Computed values

We ran HSE on AgTa8 [I4/mmm, tetragonal] and found that its DOS near EF (about ±0.4 eV) is 0.693 states/eV per atom.
We ran r²SCAN on a Pd atom occupying a Ge lattice site in Fe13Ge3 [Pm-3m, cubic] (1 in 6) and found that its DOS near EF (about ±0.4 eV) is 0.614 states/eV per atom, its spin polarisation in the vicinity of the Fermi level is -44.76 %, its net spin magnetization integrated over the cell is 69.13 Bohr magnetons and its maximum spin magnetic moment on a single atom is 2.861 Bohr magnetons.
When a Br atom occupying a F lattice site (6-fold site) in F5PdRb2 [P4/mmm, tetragonal] (1 in 20) is calculated with WC, the DOS near EF (about ±0.4 eV) is 0.068 states/eV per atom.
We ran HSE on Co3IrPt4Si4 [I-42m] and found that its DOS near EF (about ±0.4 eV) is 0.372 states/eV per atom.
When CoPtPdNi [I-4m2] is calculated with r²SCAN, the DOS near EF (about ±0.4 eV) is 0.947 states/eV per atom, the spin polarisation in the vicinity of the Fermi level is -65.70 % and the maximum spin magnetic moment on a single atom is 2.138 Bohr magnetons.
We ran LDA on MoTa3 [I4/mmm, tetragonal] and found that its DOS near EF (about ±0.4 eV) is 1.085 states/eV per atom.
When Au8Cu3 [C2/m, monoclinic] is calculated with GGA-PBEsol, the DOS near EF (about ±0.4 eV) is 0.294 states/eV per atom.
We ran GGA-PBEsol on Ru substituting for Ir in HfMnIr2 [Fm-3m] (1 in 16) and found that its DOS near EF (about ±0.4 eV) is 0.376 states/eV per atom, its spin polarisation in the vicinity of the Fermi level is 33.87 %, its net spin magnetization integrated over the cell is 39.09 Bohr magnetons and its maximum spin magnetic moment on a single atom is 3.872 Bohr magnetons.
We ran GGA-PBEsol on Cs substituting for Ba in cubic perovskite BaNbO3 [Pm-3m] (1 in 8) and found that its DOS near EF (about ±0.4 eV) is 0.259 states/eV per atom.
We ran rev-vdW-DF2 on C5Ge3Si8 [Cm, monoclinic] and found that its DOS near EF (about ±0.4 eV) is 0.122 states/eV per atom.
When TiAl3-type Pd3Ta is calculated with LDA, the DOS near EF (about ±0.4 eV) is 0.407 states/eV per atom.
When a Mg atom occupying a Cu lattice site (next to 3 Ga and 6 La) in CuGaLa [P31m, trigonal] (1 in 18) is calculated with r²SCAN, the DOS near EF (about ±0.4 eV) is 0.551 states/eV per atom.
When a Ta atom occupying a vanadium lattice site (site 4 of 4) in HfMo3V8 [P3m1, trigonal] (1 in 24) is calculated with r2SCAN+rVV10, the DOS near EF (about ±0.4 eV) is 0.733 states/eV per atom.
When a La atom occupying a Ta lattice site in Heusler AlCo2Ta (1 in 8) is calculated with GGA-PBEsol, the DOS near EF (about ±0.4 eV) is 0.631 states/eV per atom, the spin polarisation in the vicinity of the Fermi level is 7.14 %, the net spin magnetization integrated over the cell is 12.24 Bohr magnetons and the maximum spin magnetic moment on a single atom is 0.908 Bohr magnetons.
We ran GGA-PBEsol on a Ge atom occupying a Nb lattice site in Cu3Nb2O8 [P-1, triclinic] (1 in 4) (remark: not the ground state; doubtful) and found that its DOS near EF (about ±0.4 eV) is 0.341 states/eV per atom and its net spin magnetization integrated over the cell is 4.145 Bohr magnetons.
We ran rVV10 on a neutral interstitial F atom in Pt3S3Se2Te [P3m1, trigonal] (36-atom cell) and found that its DOS near EF (about ±0.4 eV) is 0.215 states/eV per atom.